Compound; Space group; Functional; Result
Pt12AgSn3 intermetallic; No. 123; DFT (r2SCAN); ΔHf -0.28 eV/atom
ordered In0.875Al0.125Sb; No. 216; r2SCAN+rVV10; "shear modulus μ 23.4 GPa; Young's modulus (Y) 60.3 GPa; Poisson ratio (ν) 0.29; ρ 5.52 g/cm^3; bulk modulus (K) 47.3 GPa; AU 0.58"
calcium rhodium zinc germanide (Ca2Rh4ZnGe3); No. 115; DFT (r2SCAN); "ε2 at 3 eV excluding the intraband (Drude) term 8.7; ε2 at 5 eV excluding the intraband (Drude) term 5.5"
AsCHfTi; No. 186; DFT (r2SCAN); "shear modulus μ 104 GPa; Young's modulus (Y) 262 GPa; Poisson ratio (ν) 0.25; ρ 8.91 g/cm^3; bulk modulus (K) 175 GPa; AU 0.56"
LiMg2Pt5 intermetallic; No. 139; DFT (r2SCAN); density of states at the Fermi level 0.56 per eV per atom
PtC10N2H8Cl2F2; P-1; r2SCAN+rVV10; "elastic stiffness constant C44 6.5 GPa; elastic stiffness constant C55 6.0 GPa; elastic stiffness constant C66 5.0 GPa; elastic stiffness constant C14 -0.4 GPa; elastic stiffness constant C15 0.3 GPa; elastic stiffness constant C16 2.4 GPa"
Ce4O7Se3Si2; No. 141; DFT (r2SCAN); net spin moment 0.00 Bohr magnetons per atom
NiSb(PO4)2; P21/m; r2SCAN+U; "occupation n_3d per Ni atom 8.2; centroid of the occupied Ni 3d PDOS (E_VBM = 0) -4.05 eV; occupation n_5s per Sb atom 1.4; centroid of the occupied Sb 5s PDOS (E_VBM = 0) -7.82 eV; occupation n_5p per Sb atom 1.2; centroid of the occupied Sb 5p PDOS (E_VBM = 0) -7.01 eV"